Computed values

lanthanum yttriate in Imma / r²SCAN + SOC / spin splitting ΔEVB 0.00 meV / valence-band spin-splitting strength αv 0.00 eV Å / spin-splitting energy ΔE (CB) 0.00 meV / k-linear conduction-band spin-splitting coefficient 0.00 eV Å
Al10Ru2Mg in Cmcm / DFT (r2SCAN) / interband ε2 at 3 eV 23 / interband ε2 at 5 eV 11